Simulation summary

DFT (PBEsol) gives CsK2F3 (space group P-3m1) a lowest zone-centre optic mode frequency (negative when imaginary) of 58.88 cm^-1.
HSE06+D3(BJ) predicts that C20H14F4O4 (space group P-1) has a lowest zone-centre optic mode frequency (negative when imaginary) of 29.85 cm^-1.
DFT (PBEsol) predicts that BaOsF6 (space group R-3) has a lowest zone-centre optic mode frequency (negative when imaginary) of 58.33 cm^-1.
MACE-MPA-0 (machine-learned potential) gives Nb8Ni3Au (space group C2/m) a lowest zone-centre optic mode frequency (negative when imaginary) of 65.01 cm^-1.
SevenNet-l3i5 (machine-learned potential) predicts that Ru2RhNi2Al5 (space group R-3m) has a lowest zone-centre optic mode frequency (negative when imaginary) of 97.38 cm^-1.
SevenNet-l3i5 (machine-learned potential) predicts that Mn3Pd11 (space group C2/m) has a lowest zone-centre optic mode frequency (negative when imaginary) of 55.58 cm^-1.
r2SCAN+D3(BJ) predicts that C5H9NO3S (space group P1) (at a pressure of 1.5 GPa) has a lowest zone-centre optic mode frequency (negative when imaginary) of 88.65 cm^-1.
HSE06+D3(BJ) predicts that C4H6Cl10Si4 (space group P-1) has a lowest zone-centre optic mode frequency (negative when imaginary) of 35.78 cm^-1.